| Crystal | System | Theory | Remark | Result |
|---|---|---|---|---|
| In-Ga-Zn oxide (amorphous, 1:3:2 metal atomic ratio) | Ga atom (bonded to 4 O at 1.81 to 1.90 Å) (the higher in coupling of 2 such), defect-free, quenched sample 2 | LAK on r2SCAN geometries | such values missed their lab check; a learned potential made the glass | ⁷¹Ga quadrupolar coupling constant C_Q -7.7 MHz |
| amorphous InGaZnO4 (cooled at 3 K/ps) | Ga atom (bonded to 4 O at 1.85 to 1.89 Å) (the lower in coupling of 2 such), defect-free, quenched sample 5 | r2SCAN with semicore states | such values missed their lab check; a learned potential made the glass | ⁷¹Ga quadrupolar coupling constant C_Q -11.0 MHz |
| amorphous In-Ga-Zn oxide (In:Ga:Zn = 4:2:3) | Ga atom (bonded to 5 O; 3.57 Å from the defect) at interstitial H (charge -1; as a hydroxyl; nearest metals Ga at 2.2 Å, Zn at 2.2 Å, Ga at 2.5 Å, Zn at 2.6 Å and In at 3.1 Å) | r²SCAN | such values missed their lab check; a learned potential made the glass; metals trap two of the electrons, and in HSE06 such forms are almost never as stable as charge +1; includes a lasting rearrangement of the glass | ⁷¹Ga quadrupolar coupling constant C_Q -11.3 MHz; EFG tensor asymmetry 0.51 |
| In-Ga-Zn oxide (amorphous, 2:1:2 metal atomic ratio) | Ga atom (bonded to 4 O; 2.34 Å from the defect) at an O vacancy (charge +2; the missing O was bonded to 2 Ga and 1 Zn; nearest metals Zn at 2.1 Å, Ga at 2.3 Å, Ga at 2.8 Å, Zn at 3.1 Å and In at 3.1 Å) | r²SCAN | such values missed their lab check; a learned potential made the glass | ⁷¹Ga quadrupolar coupling constant C_Q 20.8 MHz; EFG tensor asymmetry 0.20 |